{"formula": "VTa2B4", "sg": "Immm", "xc": "SevenNet-l3i5 (machine-learned potential)", "bulk modulus [GPa]": 291}
{"formula": "NbTiK2O6", "sg": "Fm-3m", "xc": "PET-OMAD-S (machine-learned potential)", "bulk modulus [GPa]": 164}
{"formula": "Cs6OTe2", "sg": "Fm-3m", "xc": "SevenNet-l3i5 (machine-learned potential)", "bulk modulus [GPa]": 14}
{"formula": "PbCaSr2S4", "sg": "P2/m", "xc": "PET-OMAD-S (machine-learned potential)", "bulk modulus [GPa]": 54}
{"formula": "B4N2AsP", "sg": "Pm", "xc": "DFT-HSE06", "bulk modulus [GPa]": 225}
{"formula": "In2Sr2O5", "sg": "I-42m", "xc": "DFT-PBEsol", "bulk modulus [GPa]": 107}
{"formula": "TlAgK2I4", "sg": "P2/m", "xc": "PET-OMat-S (machine-learned potential)", "bulk modulus [GPa]": 8}
{"formula": "Sr2SiO4", "sg": "I4/mmm", "xc": "rigid-ion Morse (force field)", "bulk modulus [GPa]": 132}
{"formula": "AlGa3As3Sb", "sg": "R3m", "xc": "PET-MAD-S 1.6 (machine-learned potential)", "bulk modulus [GPa]": 60}
{"formula": "Al3P2As", "sg": "Imm2", "xc": "PET-OMAD-S (machine-learned potential)", "bulk modulus [GPa]": 78}
{"formula": "MoPb3O6", "sg": "R-3", "xc": "PET-OMat-S (machine-learned potential)", "bulk modulus [GPa]": 78}
{"formula": "Sc2ZrN3", "sg": "Immm", "xc": "DFT-PBEsol", "bulk modulus [GPa]": 233}
{"formula": "RhNaCl6", "sg": "R-3", "xc": "WC", "bulk modulus [GPa]": 24}
{"formula": "Al3CuRh", "sg": "I4mm", "xc": "DFT-PBEsol", "bulk modulus [GPa]": 134}
{"formula": "TaTiGe", "sg": "Pmmn", "xc": "PET-OMAD-S (machine-learned potential)", "bulk modulus [GPa]": 149}
{"formula": "Mg2TiGeO6", "sg": "R3", "xc": "DFT-PBEsol", "bulk modulus [GPa]": 176}
{"formula": "Al3Au5", "sg": "Cmmm", "xc": "PET-OMat-S (machine-learned potential)", "remark": "doubtful: it relaxed to a cell whose proportions differ from the given one's by over 8%", "bulk modulus [GPa]": 118}
{"formula": "Ba2SeH2", "sg": "P-3m1", "xc": "DFT-HSE06", "bulk modulus [GPa]": 32}
{"formula": "SnSc2ZnN4", "sg": "I-4", "xc": "MACE-MPA-0 (machine-learned potential)", "bulk modulus [GPa]": 125}
{"formula": "AgZn2Nb", "sg": "P4/mmm", "xc": "DFT-PBEsol", "bulk modulus [GPa]": 137}
{"formula": "HfTeH2", "sg": "R-3m", "xc": "rVV10", "bulk modulus [GPa]": 50}
{"formula": "Ir2P2TeS", "sg": "P21", "xc": "DFT-PBEsol", "bulk modulus [GPa]": 187}
{"formula": "Ge3C", "sg": "P-3m1", "xc": "DFT-PBEsol", "bulk modulus [GPa]": 93}
{"formula": "BiSbIn2S6", "sg": "Pm", "xc": "PET-OMat-S (machine-learned potential)", "bulk modulus [GPa]": 32}